Formula & Symmetry & Case & Functional & Result \\
\hline
Ag₄Ga₄Se₃S₅ & P1 & - & r2SCAN & hole conductivity effective mass (directional harmonic mean) 0.458 m_e; formation energy referenced to the Pna21 phases of AgGaS₂ and AgGaSe₂ 4.934 meV per atom \\
Ga2AlAs3 & C2 & (100) surface, 18.0 Å film & HSE06 & theoretical band-gap energy 1.54 eV \\